Calculated properties

Co9Fe2InN3 in P-3m1
functional: DFT (PBEsol)
average volume per atom: 10.3 Å³/atom

ordered Sn0.5Ge0.5Se0.5Te0.5(11-20) in R3m, film thickness 6.3 Å
functional: r2SCAN meta-GGA
average nearest-neighbor distance: 2.642 Å
separation of the film's two opposite outermost atomic planes: 4.208 Å
shortest interatomic contact: 2.533 Å

GaScMg, (110)-cut slab, ~9 Å thick
functional: HSE06 hybrid DFT
ionization energy: 4.16 eV

MnPd12Au3 in P4/mmm, Zn substituting for Pd (site 5 of 5), 1 in 24
functional: r2SCAN meta-GGA
cell parameter a: 3.930 Å
c: 15.88 Å
average distance from the dopant site to its 12 nearest neighbors: 2.779 Å
relative change in mean atomic volume: -0.364 %